Calculated properties

When a (10-10)-oriented surface of Sc4Rh2AuCu (R-3m) (6.6 Å slab) is calculated with r²SCAN, the computed Eg is 0.0 eV.

We ran HSE06 on a (001)-oriented surface of Ni2Cu (I41/amd) (15.7 Å slab) and found that its computed Eg is 0.0 eV.

We ran r2SCAN+SOC on the (001) surface of TaTi4C5 (I4/m) (4.3 Å film) and found that its computed Eg is 0.0 eV.

When a (100)-oriented surface of FeCo3Ni2 (C2/m) (10.4 Å slab) is calculated with HSE06, the computed Eg is 0.0 eV.

When Cs2LiIrBr6 (P-3m1) is calculated with HISS, the computed Eg is 4.0 eV.

When a 2D slab of TaMoSe4 (Pm) (2-layer-thick film) is calculated with HSE12s, the computed Eg is 0.0 eV.

When a (100)-oriented surface of TiWNi2Si2 (P21/m) (12.1 Å slab) is calculated with HSE06, the computed Eg is 0.0 eV.

When Ba2CaScTi2O9 (P-3m1) is calculated with HSE06, the computed Eg is 0.0 eV.